DFT results

According to G0W0 from HSE06, FeMo3O6 in Pc (start: HSE06) has a HSE06+G0W0 band gap of 1.56 eV, a smallest same-spin direct gap from G0W0 on top of HSE06 of 1.59 eV, an energy separation between spin-up and spin-down conduction band minima from one-shot GW on HSE06 of 1.10 eV and a VBM exchange splitting ΔE_ex (G₀W₀/HSE06) of 0.17 eV.